{"compound": "low-density amorphous InGaZnO4 (4.75 g/cm³)", "system": "O atom (bonded to 1 Ga and 2 Zn; 3.34 Å from the defect) at two interstitial H from a split H2 (charge 0; as one H on metal and a hydroxyl; the metals nearest to either H are In at 1.7 Å, Zn at 2.4 Å, Zn at 2.4 Å, In at 2.8 Å and Zn at 3.4 Å)", "method": "r²SCAN", "remark": "not checked against measurements; a learned potential made the glass; the structure isn't a minimum in HSE06; with the core hole its sign may differ", "initial-state O 1s core-level binding energy shift relative to the O average in the defect-free film [eV]": 0.26, "O 1s binding energy shift without final-state effects, relative to the same atom in the absence of the defect [eV]": 0.15}